Relaxed structures from a DFT study of N on O's site near the interface of amorphous Al2O3 on amorphous InGaZnO4

They can include metastable forms and reference structures, such as a clean host or a free molecule. Learned potentials proposed many of the starting structures, and made any amorphous part.

A periodic cell (Al52Ga20In20NO157Zn20, charge +5), relaxed in HSE06:
270
Lattice="11 0 0 0 11 0 0 0 25.6374" pbc="T T T"
O 0.115 9.933 0.356
In 2.643 3.996 0.514
O 7.487 9.074 0.505
Ga 8.855 3.09 0.592
Zn 3.552 0.556 0.746
O 1.327 7.528 0.949
In 10.929 5.946 0.984
O 9.069 4.844 1.124
In 3.356 7.637 1.124
O 5.921 3.23 1.174
O 3.825 5.537 1.296
In 9.418 8.849 1.255
Ga 5.575 5.074 1.418
O 3.049 2.277 1.646
O 3.192 9.759 1.608
O 0.474 0.894 1.819
Zn 6.781 10.173 1.89
Zn 1.377 10.049 1.956
O 5.271 0.305 2.144
O 1.04 4.536 2.1
O 9.299 2.232 2.163
Zn 0.205 2.819 2.259
Ga 5.724 2.01 2.559
O 9.707 7.238 2.579
O 8.691 10.363 2.605
O 6.432 5.599 2.948
Zn 8.527 5.571 2.913
O 4.436 7.724 2.981
Ga 10.154 0.409 3.058
Ga 2.833 2.026 3.47
O 0.245 9.68 3.486
In 4.206 9.888 3.523
O 1.277 6.744 3.691
O 7.043 1.742 3.796
O 4.581 2.658 3.887
Zn 8.651 2.74 3.938
O 6.299 9.468 3.864
Ga 1.41 4.9 3.954
Ga 10.836 7.851 3.959
O 2.774 0.328 4.095
O 1.333 2.922 4.063
O 9.274 4.462 4.347
Zn 5.09 4.678 4.295
Zn 3.094 7.062 4.322
In 6.168 7.422 4.319
O 3.239 5.065 4.591
In 7.677 10.873 4.647
O 9.908 1.28 4.656
Zn 1.506 10.053 5.013
O 3.09 8.844 5.101
O 7.926 6.951 5.215
O 6.349 3.993 5.539
Ga 5.651 2.27 5.559
Zn 0.057 2.829 5.668
O 10.728 8.021 5.741
O 0.864 4.838 5.816
O 5.046 6.785 6.024
O 8.902 10.074 6.021
O 6.495 0.759 6.097
In 8.307 5.035 6.069
O 4.058 2.294 6.547
In 2.736 4.043 6.477
Zn 0.377 6.473 6.737
In 8.818 8.169 6.849
O 0.993 10.644 6.792
In 3.938 8.264 6.992
In 9.977 0.443 7.149
Zn 2.747 0.84 7.102
O 1.438 2.5 7.131
O 9.694 2.567 7.136
O 9.532 6.202 7.447
O 4.216 10.326 7.372
Zn 5.667 5.44 7.507
O 1.877 7.579 7.602
O 7.429 4.501 7.868
O 7.031 8.742 7.892
Ga 0.934 9.161 7.926
In 6.431 10.781 7.911
O 4.024 4.481 7.994
O 8.39 0.405 8.548
Ga 4.375 2.689 8.541
O 10.219 8.877 8.53
O 6.042 1.9 8.643
In 8.035 2.597 8.599
In 0.233 3.062 8.804
O 3.3 1.159 9.062
Zn 8.604 5.541 9.1
O 4.237 8.268 9.086
O 10.884 1 9.279
Ga 3.883 10.16 9.266
O 5.925 6.085 9.377
O 1.996 9.705 9.386
Zn 2.311 7.536 9.634
O 9.466 3.831 9.676
In 6.322 8.111 9.743
Zn 1.605 0.513 9.972
O 1.645 3.945 9.991
O 5.635 10.413 9.957
Ga 10.03 7.971 10.175
O 8.368 7.094 10.27
O 4.507 3.389 10.377
In 9.341 0.247 10.528
Ga 4.727 5.245 10.458
O 0.527 6.98 10.472
Zn 5.993 1.423 10.594
O 7.921 1.794 10.719
O 3.227 6.355 10.836
Ga 2.824 3.03 11.144
O 9.757 9.399 11.362
O 2.075 1.43 11.553
In 9.165 3.099 11.732
In 1.241 5.385 11.676
O 3.457 9.283 11.82
Zn 7.547 6.369 12.02
Ga 4.254 7.459 12.045
O 5.964 8.397 12.003
O 5.425 5.879 12.119
O 5.193 1.205 12.293
O 10.959 3.784 12.315
Zn 5.083 10.292 12.306
O 10.082 1.086 12.441
O 2.812 4.175 12.549
O 8.066 4.628 12.495
Ga 0.88 1.284 12.898
Ga 9.828 8.935 13.171
O 8.355 7.746 13.317
Ga 2.296 9.081 13.251
Zn 4.338 4.796 13.457
O 3.215 7.348 13.545
O 0.56 8.271 13.475
Ga 5.981 1.99 13.694
O 1.525 10.759 13.711
O 7.837 2.199 13.812
O 0.728 5.622 13.784
Ga 6.742 8.447 13.826
O 5.863 3.782 14.108
Al 0.076 4.027 14.1
Al 7.734 4.066 14.123
O 6.3 10.19 14.071
O 0.778 2.384 14.334
O 9.509 10.009 14.625
In 9.319 1.093 14.8
Al 0.695 7.032 14.753
O 9.447 3.865 14.871
O 7.458 5.576 15.095
O 3.079 9.262 15.099
O 5.697 7.604 15.227
O 4.098 5.696 15.343
Al 3.655 7.536 15.316
O 5.359 1.434 15.377
Al 1.901 10.516 15.417
O 10.251 7.321 15.714
Al 6.22 10.927 15.666
O 3.07 3.369 15.755
Al 5.801 5.715 15.814
O 2.002 6.797 15.916
Al 1.399 2.484 16.033
Al 8.676 6.54 15.986
O 0.698 4.223 16.077
Al 2.47 5.011 16.055
O 2.297 0.981 16.221
O 8.12 8.26 16.25
Al 9.792 9.064 16.183
O 0.5 9.782 16.242
O 7.841 0.343 16.253
Al 4.661 2.819 16.292
O 10.524 1.869 16.527
Al 9.841 3.605 16.656
O 5.743 4.152 16.777
O 5.539 9.777 16.808
Al 6.481 8.209 16.898
O 8.094 2.905 17.216
O 9.009 5.227 17.202
O 3.975 7.709 17.292
O 6.654 6.388 17.374
Al 7.3 4.437 17.552
Al 7.881 1.251 17.752
O 4.368 2.033 17.848
Al 4.161 9.363 17.803
O 2.74 10.299 17.849
O 2.542 5.153 17.86
Al 1.033 9.668 17.894
Al 2.802 1.155 18.006
O 1.556 2.489 18.029
Al 2.612 6.886 18.092
O 10.007 9.11 18.22
O 1.311 8.022 18.341
O 10.4 3.558 18.483
Al 10.874 1.767 18.566
O 6.472 0.606 18.655
Al 1.187 4.25 18.65
O 6.764 8.493 18.672
O 9.248 0.953 18.793
O 0.528 10.994 18.901
O 0.215 5.802 19.018
Al 10.657 7.54 18.999
Al 9.498 5.075 19.13
Al 7.236 6.801 19.1
O 7.53 4.802 19.288
O 8.992 6.858 19.342
Al 5.134 1.617 19.4
Al 9.598 10.382 19.52
O 4.6 9.404 19.592
Al 6.431 9.997 19.628
O 3.398 1.002 19.819
O 3.196 6.913 19.919
O 1.942 4.096 20.335
O 5.913 6.41 20.281
O 0.516 1.817 20.367
O 5.986 2.894 20.402
O 8.043 10.179 20.369
Al 0.963 0.098 20.665
Al 6.288 4.689 20.745
O 0.224 7.819 20.677
Al 4.903 7.82 20.682
O 2.211 9.757 20.779
Al 3.828 10.595 20.812
O 5.563 0.425 20.929
O 9.941 4.709 20.871
Al 2.923 5.417 20.966
Al 2 7.959 21.075
O 10.366 10.383 21.139
Al 10.913 6.179 21.343
O 6.189 8.852 21.394
Al 1.312 2.873 21.453
Al 6.589 1.778 21.69
O 4.378 4.689 21.699
O 1.648 6.241 21.888
O 3.697 8.055 22.021
Al 7.527 9.758 21.963
O 8.344 2.137 22.14
Al 9.267 3.652 22.09
O 7.48 4.702 22.071
O 1.145 0.384 22.476
O 2.735 2.466 22.55
O 0.062 3.221 22.639
O 9.724 6.548 22.624
Al 4.184 3.425 22.918
Al 10.705 10.446 22.854
O 3.812 10.744 22.88
O 7.068 0.252 22.999
O 5.595 2.318 23.087
Al 8.278 5.668 23.277
O 8.441 9.187 23.334
Al 2.47 0.906 23.4
O 0.15 8.871 23.484
Al 3.917 8.822 23.556
Al 5.409 0.111 23.69
Al 8.399 1.303 23.732
Al 9.626 7.887 23.7
O 9.227 4.287 23.874
O 9.902 0.458 24.102
O 5.556 9.334 24.102
O 7.79 7.021 24.21
Al 10.898 3.776 24.271
N 5.481 5.97 24.363
Al 7.116 8.582 24.524
O 4.168 3.562 24.688
O 2.688 8.607 24.733
O 4.877 6.942 24.797
O 1.911 0.875 25.035
O 7.621 2.231 25.051
Al 5.717 2.583 25.059
O 1.043 4.808 25.054
Al 0.909 8.514 25.112
O 5.056 0.931 25.164
O 6.135 5.296 25.21
O 10.188 7.555 25.349
O 10.563 2.518 25.481
Al 0.197 0.777 25.591

A periodic cell (Al52Ga20In20NO157Zn20, charge +5), relaxed in HSE06:
270
Lattice="11 0 0 0 11 0 0 0 25.6374" pbc="T T T"
Al 0.473 0.743 0.008
O 7.604 9.378 0.273
O 0.161 9.921 0.299
Ga 8.459 3.732 0.521
In 2.566 3.929 0.569
Zn 3.636 0.493 0.763
O 3.986 5.585 0.941
O 1.327 7.71 0.996
Zn 7.29 0.144 1.121
In 0.004 6.091 1.121
In 3.393 7.615 1.06
O 9.043 5.324 1.201
In 9.415 8.95 1.153
O 5.783 3.034 1.298
Ga 5.648 4.89 1.271
O 3.276 9.702 1.571
O 3.087 2.199 1.68
O 9.194 2.584 1.708
O 0.471 0.871 1.856
Zn 0.115 2.823 1.903
Zn 1.418 9.778 1.879
O 5.504 0.214 2.012
O 1.058 4.503 2.124
O 8.77 10.524 2.481
O 9.765 7.458 2.563
Ga 5.681 1.888 2.685
O 6.377 5.489 2.848
O 4.447 7.651 2.934
Zn 8.537 5.802 3.092
Ga 10.35 0.237 3.179
In 4.358 9.829 3.422
Ga 2.817 1.964 3.482
O 0.399 9.672 3.536
Zn 8.769 2.741 3.628
O 1.239 6.688 3.639
O 7.17 1.727 3.7
O 2.921 0.252 4.046
O 4.582 2.566 3.992
Ga 1.398 4.834 3.982
Ga 10.884 7.883 3.983
O 1.441 2.914 4.173
Zn 5.091 4.614 4.173
O 9.325 4.421 4.302
Zn 3.07 7.028 4.27
In 6.123 7.355 4.313
O 6.195 9.409 4.268
O 9.98 1.369 4.529
In 7.622 10.865 4.534
O 3.255 5.06 4.562
O 7.987 6.819 4.957
Zn 1.704 10.069 5.037
O 3.148 8.767 5.075
O 6.295 4.029 5.54
Zn 0.056 2.785 5.635
Ga 5.637 2.304 5.661
O 0.871 4.842 5.846
O 10.731 8.006 5.754
O 8.949 10.079 5.862
In 8.307 4.936 6.008
O 6.616 0.863 6.109
O 5.102 6.751 6.065
In 2.742 4.029 6.465
O 4.053 2.286 6.627
In 8.8 8.178 6.745
Zn 0.351 6.453 6.755
O 1 10.645 6.758
In 3.99 8.258 6.959
In 9.949 0.4 7.118
Zn 2.719 0.851 7.149
O 1.437 2.488 7.138
O 9.699 2.517 7.122
O 9.451 6.215 7.375
O 4.221 10.334 7.363
Zn 5.666 5.386 7.46
O 1.881 7.569 7.571
O 7.43 4.448 7.825
O 7.033 8.748 7.808
Ga 0.934 9.148 7.873
In 6.402 10.792 7.862
O 4.004 4.483 8.02
O 8.377 0.373 8.525
O 10.202 8.891 8.452
In 8.03 2.563 8.565
Ga 4.349 2.69 8.589
O 6.024 1.902 8.675
In 0.227 3.034 8.781
Zn 8.555 5.539 9.041
O 3.292 1.133 9.098
O 4.249 8.268 9.069
O 10.878 0.984 9.296
O 5.936 6.071 9.337
Ga 3.883 10.156 9.26
O 1.986 9.683 9.352
O 9.462 3.843 9.631
Zn 2.288 7.529 9.576
In 6.33 8.112 9.678
O 5.649 10.41 9.937
Zn 1.594 0.475 9.992
O 1.644 3.923 9.969
Ga 9.999 7.971 10.085
O 8.337 7.099 10.221
O 4.47 3.405 10.409
Ga 4.692 5.265 10.396
O 0.477 6.949 10.36
In 9.322 0.246 10.511
Zn 5.996 1.417 10.62
O 7.929 1.798 10.702
O 3.193 6.371 10.804
Ga 2.79 3.024 11.176
O 9.721 9.384 11.29
O 2.074 1.4 11.568
In 1.182 5.368 11.581
In 9.175 3.131 11.669
O 3.43 9.335 11.814
Zn 7.498 6.371 11.972
Ga 4.22 7.502 11.992
O 5.932 8.428 11.97
O 5.395 5.91 12.067
O 0.024 3.635 12.247
O 5.145 1.252 12.315
Zn 5.055 10.333 12.305
O 10.055 1.064 12.487
O 8.092 4.653 12.47
O 2.739 4.195 12.571
Ga 0.875 1.27 12.909
Ga 9.798 8.924 13.088
O 8.311 7.746 13.296
Ga 2.293 9.133 13.271
Zn 4.277 4.872 13.41
O 0.552 8.309 13.377
O 3.217 7.38 13.515
O 0.493 5.65 13.593
Ga 5.858 2.071 13.746
O 7.714 2.2 13.779
Ga 6.684 8.456 13.768
O 1.524 10.78 13.793
Al 0.12 3.985 14.028
O 5.831 3.892 14.093
Al 7.737 4.037 14.071
O 6.268 10.202 14.065
O 0.843 2.362 14.344
O 9.496 10.045 14.511
Al 0.642 7.019 14.601
In 9.307 1.165 14.675
O 9.468 3.71 14.767
O 7.485 5.485 15.144
O 3.051 9.268 15.132
O 5.71 7.565 15.184
Al 3.573 7.519 15.309
O 4.044 5.694 15.355
O 5.332 1.455 15.46
Al 1.876 10.52 15.516
O 10.212 7.377 15.562
Al 5.757 5.605 15.727
Al 6.247 10.946 15.656
O 1.918 6.782 15.76
O 3.063 3.388 15.9
O 0.691 4.259 15.913
Al 8.682 6.578 15.938
Al 9.771 9.101 16.007
Al 1.415 2.506 16.068
Al 2.404 5.047 16.097
O 7.905 0.349 16.189
O 2.273 0.993 16.341
O 8.131 8.288 16.296
O 0.432 9.781 16.306
Al 4.58 2.739 16.483
O 10.604 1.924 16.582
Al 9.934 3.649 16.57
O 5.725 4.073 16.801
Al 6.439 8.18 16.835
O 5.545 9.782 16.785
O 8.178 2.92 17.104
O 9.096 5.249 17.081
O 3.891 7.717 17.245
O 6.624 6.349 17.307
Al 7.369 4.45 17.354
Al 8.017 1.275 17.672
Al 4.124 9.374 17.735
O 2.354 5.264 17.883
O 2.668 10.233 17.862
Al 0.92 9.668 17.998
O 4.304 1.924 18.082
O 1.619 2.624 18.128
Al 2.631 1.097 18.184
Al 2.647 6.941 18.269
O 10.497 3.713 18.423
O 10.082 9.238 18.444
O 1.243 8.001 18.523
O 6.619 0.629 18.598
Al 10.903 1.917 18.573
O 6.628 8.43 18.663
O 9.297 1.073 18.835
O 0.644 0.201 18.866
Al 1.273 4.309 18.921
Al 7.211 6.77 18.988
O 7.623 4.737 19.107
Al 9.505 5.08 19.057
O 8.947 6.842 19.078
Al 10.552 7.614 19.144
Al 5.436 1.686 19.398
O 0.218 5.857 19.451
O 4.533 9.448 19.534
Al 6.397 9.991 19.609
Al 9.609 10.524 19.613
O 3.544 6.773 19.804
O 2.858 0.878 20.051
O 8.04 10.194 20.349
O 0.495 2.112 20.396
O 6.132 6.298 20.38
O 6.173 2.938 20.502
Al 1.136 0.385 20.622
Al 6.773 4.631 20.643
Al 4.962 7.725 20.553
O 2.1 4.403 20.678
O 5.407 0.549 20.793
O 9.612 4.682 20.814
Al 3.715 10.528 20.768
O 10.502 7.854 20.921
O 2.064 9.655 20.981
O 10.475 10.575 21.158
Al 2.842 6.047 21.252
Al 10.743 6.058 21.321
O 6.134 8.906 21.271
Al 1.363 3.015 21.587
Al 0.978 8.453 21.686
Al 6.695 1.747 21.862
O 1.386 6.696 21.937
Al 7.549 9.666 21.916
O 3.915 7.602 22.038
O 7.434 4.696 22.311
O 8.396 2.271 22.356
Al 9.247 4.005 22.38
O 1.181 0.674 22.46
O 4.227 5.006 22.506
O 2.808 2.444 22.627
O 0.122 3.591 22.702
O 6.955 0.125 22.834
O 3.841 10.55 22.768
O 9.818 5.911 22.915
Al 10.78 10.712 22.883
O 5.737 2.51 23.164
Al 4.187 3.272 23.165
O 8.397 8.832 23.204
O 0.425 9.089 23.288
Al 2.593 0.803 23.406
Al 3.845 8.7 23.376
N 4.974 5.617 23.459
Al 9.262 7.304 23.739
Al 5.43 10.855 23.675
Al 6.973 5.323 23.831
Al 8.718 1.77 24.035
O 5.475 9.096 24.096
O 10.064 0.635 24.227
O 4.422 6.36 24.163
O 7.533 6.866 24.348
O 9.293 3.539 24.412
Al 0.124 3.807 24.426
Al 7.102 8.572 24.493
O 2.707 8.391 24.629
O 4.164 3.462 24.868
O 2.12 0.433 25.005
O 4.938 0.86 24.967
Al 0.902 8.517 24.989
O 1.062 5.086 25.137
Al 5.77 2.479 25.157
O 10.219 7.622 25.172
O 7.479 1.717 25.299
O 6.774 4.412 25.301
O 0.638 2.542 25.506

A periodic cell (Al52Ga20In20NO157Zn20, charge +4, net moment 1 μB), relaxed in HSE06:
270
Lattice="11 0 0 0 11 0 0 0 25.6374" pbc="T T T"
O 5.425 7.148 0.009
O 0.115 9.91 0.336
In 2.658 4.002 0.505
O 7.441 9.123 0.542
Ga 8.831 3.104 0.553
Zn 3.529 0.55 0.729
O 1.369 7.512 0.941
In 10.938 5.968 0.993
O 9.066 4.856 1.113
In 3.432 7.616 1.078
O 5.948 3.22 1.17
In 9.389 8.868 1.222
Ga 5.652 5.104 1.311
O 3.858 5.479 1.317
O 3.023 2.264 1.637
O 3.191 9.762 1.613
O 0.456 0.878 1.783
Zn 1.364 10.014 1.921
Zn 6.775 10.216 1.946
O 9.272 2.235 2.126
O 1.026 4.532 2.098
O 5.254 0.323 2.188
Zn 0.2 2.809 2.164
Ga 5.705 2.034 2.56
O 9.687 7.261 2.566
O 8.684 10.368 2.614
O 6.436 5.609 2.908
Zn 8.51 5.589 2.89
Ga 10.15 0.418 3.029
O 4.425 7.737 3.007
Ga 2.814 2.026 3.461
O 0.242 9.685 3.476
In 4.187 9.896 3.531
O 1.233 6.731 3.699
O 7.011 1.801 3.83
O 4.555 2.687 3.879
Zn 8.659 2.76 3.892
Ga 10.811 7.864 3.949
O 6.288 9.507 3.921
Ga 1.379 4.884 3.951
O 2.777 0.347 4.141
O 1.306 2.909 4.053
Zn 5.058 4.7 4.195
O 9.252 4.483 4.333
Zn 3.054 7.071 4.297
In 6.153 7.437 4.306
O 9.868 1.278 4.626
O 3.211 5.072 4.586
In 7.693 10.924 4.671
Zn 1.486 10.061 5.002
O 3.058 8.844 5.106
O 7.915 6.976 5.202
Ga 5.668 2.314 5.539
O 6.277 4.077 5.541
Zn 0.056 2.785 5.659
O 10.717 8.029 5.737
O 0.846 4.818 5.822
In 8.278 5.056 6.042
O 5.044 6.8 6.021
O 8.902 10.086 6.042
O 6.56 0.846 6.144
O 4.077 2.296 6.545
In 2.739 4.039 6.458
Zn 0.363 6.465 6.712
In 8.806 8.174 6.837
O 0.993 10.64 6.794
In 3.935 8.265 6.978
Zn 2.762 0.835 7.075
O 1.451 2.485 7.12
O 9.715 2.526 7.148
In 9.982 0.409 7.207
Zn 5.655 5.408 7.449
O 9.513 6.21 7.432
O 4.234 10.329 7.362
O 1.871 7.565 7.593
O 7.437 4.474 7.844
O 7.029 8.757 7.888
Ga 0.936 9.147 7.91
In 6.428 10.794 7.917
O 4.008 4.477 7.997
Ga 4.37 2.682 8.532
O 10.219 8.886 8.521
O 8.384 0.394 8.589
In 8.04 2.585 8.593
O 6.042 1.904 8.669
In 0.239 3.051 8.789
O 3.295 1.149 9.052
Zn 8.595 5.532 9.079
O 4.236 8.27 9.075
O 10.883 0.993 9.303
O 5.922 6.073 9.33
Ga 3.884 10.161 9.258
O 1.997 9.696 9.374
Zn 2.304 7.536 9.62
O 9.47 3.829 9.663
In 6.317 8.097 9.721
Zn 1.61 0.501 9.975
O 1.642 3.932 9.986
O 5.625 10.418 9.966
Ga 10.024 7.971 10.161
O 8.363 7.09 10.253
O 4.501 3.383 10.37
Ga 4.72 5.242 10.418
O 0.519 6.977 10.455
In 9.338 0.253 10.561
Zn 5.99 1.449 10.609
O 7.926 1.804 10.739
O 3.224 6.353 10.814
Ga 2.821 3.024 11.145
O 9.758 9.393 11.36
O 2.075 1.422 11.557
In 9.174 3.115 11.725
In 1.243 5.384 11.66
O 3.463 9.284 11.809
Zn 7.537 6.374 12.006
Ga 4.255 7.456 12.023
O 5.97 8.391 11.988
O 5.428 5.877 12.078
O 5.197 1.214 12.307
O 10.963 3.787 12.31
Zn 5.094 10.297 12.279
O 10.093 1.077 12.475
O 2.818 4.18 12.538
O 8.08 4.644 12.49
Ga 0.901 1.274 12.924
Ga 9.838 8.925 13.167
O 8.357 7.749 13.311
Ga 2.32 9.088 13.255
Zn 4.346 4.805 13.443
O 3.234 7.337 13.53
O 0.578 8.278 13.459
Ga 5.979 2.006 13.712
O 1.558 10.761 13.743
O 7.839 2.208 13.821
O 0.732 5.631 13.753
Ga 6.737 8.444 13.812
O 5.879 3.803 14.085
Al 0.086 4.04 14.1
Al 7.742 4.077 14.115
O 6.307 10.192 14.055
O 0.807 2.411 14.326
O 9.529 9.998 14.626
Al 0.719 7.032 14.731
In 9.323 1.089 14.793
O 9.451 3.891 14.867
O 7.459 5.58 15.095
O 3.131 9.257 15.07
O 5.724 7.601 15.225
O 4.116 5.694 15.333
Al 3.677 7.527 15.307
O 5.351 1.435 15.389
Al 1.951 10.495 15.456
O 10.267 7.298 15.683
Al 6.221 10.923 15.653
O 3.075 3.377 15.751
Al 5.808 5.695 15.825
O 2.021 6.808 15.891
Al 1.404 2.508 16.035
Al 8.696 6.52 15.982
O 0.704 4.252 16.061
Al 2.485 5.025 16.058
O 7.84 0.342 16.235
O 2.248 0.988 16.243
Al 9.838 9.04 16.157
O 0.541 9.718 16.239
Al 4.623 2.784 16.345
O 8.17 8.242 16.292
O 10.517 1.891 16.497
Al 9.827 3.609 16.656
O 5.734 4.124 16.791
O 5.584 9.756 16.796
Al 6.52 8.196 16.903
O 8.085 2.888 17.234
O 8.982 5.214 17.201
O 4.007 7.675 17.296
O 6.641 6.379 17.387
Al 7.289 4.417 17.579
Al 7.886 1.23 17.746
O 2.806 10.234 17.74
Al 4.22 9.327 17.796
O 4.289 1.982 17.873
O 2.574 5.166 17.858
Al 1.069 9.663 17.905
O 1.552 2.565 18.007
Al 2.668 1.087 18.058
Al 2.65 6.886 18.137
O 10.104 9.146 18.265
O 1.357 8.029 18.408
Al 10.889 1.787 18.547
O 10.366 3.552 18.483
Al 1.182 4.277 18.617
O 6.468 0.611 18.657
O 9.305 0.872 18.72
O 6.777 8.5 18.686
O 0.844 0.18 18.753
O 0.197 5.8 18.872
Al 10.688 7.519 19.029
Al 9.511 5.094 19.125
Al 7.233 6.796 19.113
O 7.527 4.8 19.312
O 8.99 6.879 19.317
Al 5.096 1.598 19.4
Al 9.488 10.323 19.517
O 4.597 9.378 19.595
Al 6.402 9.997 19.667
O 3.345 0.978 19.855
O 3.207 6.884 19.962
O 1.901 4.124 20.334
O 5.904 6.397 20.292
O 0.453 1.844 20.365
O 5.978 2.874 20.412
O 7.99 10.242 20.404
Al 0.998 0.134 20.605
O 0.222 7.717 20.721
Al 4.899 7.803 20.712
Al 6.28 4.68 20.773
O 2.2 9.729 20.754
Al 3.803 10.564 20.807
O 5.534 0.393 20.916
O 9.936 4.754 20.877
O 10.466 10.323 20.944
Al 2.924 5.392 21.002
Al 1.988 7.942 21.11
Al 1.23 2.913 21.447
O 6.201 8.825 21.398
Al 10.922 6.148 21.504
Al 6.584 1.728 21.676
O 4.385 4.648 21.721
O 1.679 6.212 21.961
O 3.682 8.091 22.027
Al 7.549 9.695 22.004
Al 9.185 3.729 22.122
O 7.472 4.755 22.117
O 8.308 2.161 22.154
O 1.053 0.333 22.441
O 2.656 2.472 22.539
O 0.001 3.3 22.646
Al 10.577 10.287 22.744
O 9.749 6.465 22.775
Al 4.152 3.364 22.921
O 8.951 9.344 22.909
O 3.766 10.775 22.874
O 7.082 0.187 23.018
O 5.537 2.2 23.068
Al 2.363 0.898 23.353
Al 8.199 5.714 23.412
O 0.289 8.793 23.464
Al 3.825 8.968 23.506
Al 5.406 0.145 23.694
Al 8.41 1.264 23.723
Al 9.63 7.933 23.689
O 9.152 4.289 23.959
O 9.931 0.46 24.084
O 7.79 7.301 24.054
O 5.472 9.345 24.088
Al 10.859 3.808 24.295
N 5.439 6.157 24.627
O 4.165 3.51 24.681
O 2.735 8.568 24.751
Al 6.628 8.281 24.912
O 1.896 0.859 25.011
O 7.61 2.205 25.029
Al 5.718 2.567 25.078
O 1.036 4.815 25.063
O 6.253 5.227 25.093
Al 0.942 8.489 25.102
O 5.078 0.908 25.207
O 10.162 7.57 25.358
Al 0.17 0.752 25.528
O 10.565 2.526 25.487
